Simulation summary

At the r²SCAN+rVV10 level, Cu6CaGe2 (P4/mmm, #123) shows a bulk modulus K of 110 GPa. According to r²SCAN+U, V3Ba2O9 (Cc, #9) has a bulk modulus K of 84 GPa. According to DFT (PBEsol), Zr3Si (P42/n, #86) has a bulk modulus K of 122 GPa. According to DFT (r2SCAN), Ta2Sb4O11 (P-1, #2) has a bulk modulus K of 57 GPa.